Simulation summary

Mg2Cd4S3Se3 (P2/m), neutral Mg vacancy, 24-atom cell
functional: PBEsol
calculated E_LUMO − E_HOMO: 0.000 eV

tetragonal ordered Mg7In0.5Ga0.5 (P4/mmm), Pb-for-Ga substitution, on 1 of 4 sublattice sites
functional: r2SCAN+SOC
remark: doubtful
average DOS within approximately ±0.4 eV of the Fermi level: 0.350 states/eV per atom

monoclinic ordered GaP0.75As0.25 (Pm), neutral vacancy on the P sublattice (site 4 of 6), supercell of 32 atoms
functional: r2SCAN
mean outward displacement of first-shell atoms from the defect site: -0.094 Å
maximum host-atom displacement: 0.276 Å

cubic intermetallic ScRhNiZn (F-43m), neutral Rh-on-Sc antisite defect, supercell size: 32 atoms, reference: pure elements
functional: LDA
remark: doubtful: it includes the strain energy of another functional's geometry
defect formation enthalpy ΔH_f: 2.4 eV

Nb7Ru6B8 (P6/m)
functional: r2SCAN
average DOS within approximately ±0.4 eV of the Fermi level: 0.370 states/eV per atom

hexagonal magnesium carbodiimide (MgCN2) (P6_3/mmc), B-for-C substitution, B doping level: 25%
functional: LDA
remark: doubtful
total spin moment m_s of the cell: 0.266 Bohr magnetons
largest on-site spin moment: 0.152 Bohr magnetons

C14 Laves phase ScTc2, (10-10) surface, 9.0 Å thick
functional: PBEsol
workfunction: 3.7 eV

tetragonal intermetallic V7Pt (I4/mmm), (100) surface, 10.5 Å thick
functional: r2SCAN
specific surface energy: 2.8 J/m^2